PBEsol + Landauer transport run on Al substituting for Ru at the Σ3 (111)[1-10] symmetric tilt grain boundary in CsCl-type RuAl, 1.62 solute atoms per nm² (remark: the same calculation in r2SCAN missed its lab check on pure metals' clean boundaries; may not be converged) finished: ΔγGB (specific resistance change from the clean GB) = 0.38 fΩ m², area-normalized resistance = 1.88 fΩ m², mean electron reflection probability = 72.3 %, Landauer conductance divided by cross-sectional area = 0.3853 ×10¹⁵ S/m²
r2SCAN + Landauer transport run on interstitial O at the asymmetric 64° grain boundary (8 -9 1 12)/(3 2 -5 -18) in hcp Ru, site ranked 47 of 159 from the most stable by a learned potential, 0.8 solute atoms per nm² (remark: this method missed its lab check on pure metals' clean boundaries) finished: ΔγGB (specific resistance change from the clean GB) = 0.023 fΩ m², area-normalized resistance = 0.715 fΩ m², mean electron reflection probability for incidence from the (8 -9 1 12) grain = 54.3 %, mean electron reflection probability for incidence from the (3 2 -5 -18) grain = 56.2 %, Landauer conductance divided by cross-sectional area = 0.7727 ×10¹⁵ S/m²
LAK + Landauer transport run on bcc-Mo Σ17(530)[001] STGB (solute: S), at interstitial sites, 3.46 atoms nm⁻² of solute (remark: the same calculation in r2SCAN missed its lab check on pure metals' clean boundaries; the solute changed the boundary's structure; may not be converged) finished: ΔγGB (specific resistance change from the clean GB) = 0.146 fΩ m², area-normalized resistance = 1.08 fΩ m², mean electron reflection probability = 55.6 %, Landauer conductance divided by cross-sectional area = 0.5135 ×10¹⁵ S/m²
LAK + Landauer transport run on Si at the Σ5 (310)[001] symmetric tilt grain boundary in fcc Cu, sitting substitutionally on Cu positions, solute excess counted as 4.95 solute atoms per nm² (remark: the same calculation in r2SCAN missed its lab check on pure metals' clean boundaries; may not be converged) finished: ΔγGB (specific resistance change from the clean GB) = 0.297 fΩ m², area-normalized resistance = 0.454 fΩ m², mean electron reflection probability = 34.1 %, Landauer conductance divided by cross-sectional area = 0.7514 ×10¹⁵ S/m²